formula & symmetry & system & functional & remark & average electronic part of the relative permittivity & polarization-averaged long-wavelength refractive index & measured \\
\hline
chalcopyrite MgSiAs2 & I-42d & - & PBEsol & doubtful & 10.27 & 3.205 & - \\
C2 F2 O6 Rb5 Tl1 & Pm, monoclinic & - & PBEsol & - & 2.700 & 1.643 & - \\
indium sulphide (In$_{2}$S$_{3}$) & Imm2, orthorhombic & ε = +2% along [100], all other strain components zero & PBEsol & doubtful & 6.479 & 2.545 & In2S3 (γ, P-3m1): refractive index 2.84 (300 K, Sb-doped); unstrained In2S3 (I41/amd): electronic permittivity 6.5 \\
Ag2 Ga2 S3 Te1 & C2, monoclinic & - & r²SCAN & - & 7.090 & 2.663 & - \\
O3 Pd1 Sr1 & C2/m, monoclinic & -1% (010) biaxial strain & r2SCAN+D3(BJ) & - & 5.463 & 2.337 & - \\
Sn1 Sr2 & Fm-3m, cubic & - & HLE16 & doubtful & 8.793 & 2.965 & - \\
Ca1 O6 Pb2 Sr1 & Pmc2$_{1}$, orthorhombic & - & PBEsol & doubtful & 6.310 & 2.512 & - \\
Be1 Cd2 S2 Se2 Zn1 & Pm, monoclinic & - & AM05+U & - & 6.303 & 2.511 & - \\
KPt2Se3 & R-3m & on the lattice of RbPt2Se3 & r²SCAN & doubtful & 8.424 & 2.902 & - \\
Na3 S1 Se3 Ta1 & Cm, monoclinic & - & PBEsol & - & 3.808 & 1.951 & - \\
Ag1 Na2 O2 Rb1 & Pnnm, orthorhombic & - & PBEsol & - & 3.706 & 1.925 & - \\
Ca4AsSeSCl & I-4m2 & - & PBEsol & doubtful & 6.181 & 2.486 & - \\